crystal, space group, method, result
trigonal Al3P2As, #156, GW (G0W0 from LDA), computed energy band gap 1.85 eV
Hf2ZrCN2, P-3m1, r²SCAN, "near-Fermi-level density of states (DOS, window half-width ≈ 0.2 eV) 0.265 states/eV per atom; polycrystalline shear modulus in the Voigt-Reuss-Hill approximation 183.4 GPa; isotropic Young's modulus in the Voigt–Reuss–Hill (VRH) scheme 446.6 GPa; elastic stiffness c11 503.4 GPa; elastic stiffness c12 134.2 GPa; elastic stiffness c13 154.8 GPa"
trigonal SnAgAuPd2, #156, GGA-PBEsol, elastic stiffness c33 214.8 GPa; elastic stiffness c44 19.02 GPa; direction-averaged Drude plasma frequency 6.257 eV; in-plane Drude plasma frequency 6.601 eV; c-axis Drude plasma frequency 5.504 eV; ρ0λ averaged over transport directions 10.54 10⁻¹⁶ Ω m²
orthorhombic Ag3Pt, #47, r²SCAN, volume 16.7 Å3/atom